Simulation summary

Crystal, Symmetry, Case, Functional, Remark, "³⁹K nuclear quadrupole coupling constant (NQCC), eQV_zz/h [MHz]", Atomic spin population (Voronoi partitioning) [electrons]
alpha-quartz SiO2, P3221, "Mg on Si's site next to interstitial K, charge 0, spin 1/2, about C1 symmetry, nucleus: K with 9 O at 2.43 to 3.07 Å and 1 Mg at 2.78 Å, part of the defect, 4.28 Å from the atom with the most spin", DD-PBE0 on HSE06 geometries, "HSE06, which gave the structure, may spread the hole too far", -3.32, 0.003